Au4Cu(100) [I4/m, no. 87], 12.8 Å thick film | TM (remark: doubtful: it includes the strain energy of another functional's geometry) | surface energy σ: 1.64 J/m2; vs observed: Cu0.2Au0.8 (alloy): mean surface energy 1.14 J/m² (1123 K)
MgZn6Ga2(010) [Immm, no. 71], 14.9 Å thick film | SevenNet-0 (machine-learned potential) | surface energy σ: 0.77 J/m2